Calculated properties

Calculations on an O atom (bonded to 3 Al at 1.81 to 1.88 Å; 5.4 Å from the defect's centre; 3.2 Å into the amorphous Al2O3 from the interface at the Ga face (0001) of GaN) at an O vacancy (charge 0; 1.1 Å into the amorphous Al2O3 from the interface at the Ga face (0001) of GaN) in a stack of Al2O3 on GaN(0001) with PBEsol ΔSCF on HSE06 geometries (remark: atoms' shifts narrowly missed their lab check; one small model of the interface; the glass has partly ordered) yield a final-state contribution to the O 1s core-level shift relative to the same atom without the defect of 0.02 eV.